m-HfO2, (Si_{Hf}–Sn_{Hf}) defect complex, ground-state structure at each charge state q
functional: r2SCAN
remark: the supercell may bias an open shell's anisotropy; not checked against measurements
lowest principal value of the elastic dipole tensor for q = +1, EF = E_VBM (positive = expansive): -7.5 eV
intermediate principal value of the force dipole tensor (elastic dipole, positive for dilation of the crystal) in the +1 charge state, EF at the valence band top: 5.2 eV
largest principal value of the elastic dipole tensor in charge state +1 with the Fermi level at the VBM (positive for lattice expansion): 12.4 eV